Crystal, Space group, Theory, Result
orthorhombic YCoB4, "Pbam, orthorhombic", r2SCAN, orientationally averaged coefficient of linear thermal expansion α_L at 300 K from fully quasiharmonic r²SCAN calculations 6.9 10⁻⁶/K; percentage of the positive CTE contribution offset by negative-Grüneisen modes at 300 K (r2SCAN) 0.00 %
LuCuO3, Pnma, r2SCAN+U, total magnetic moment per atom 0.00 μ_B/atom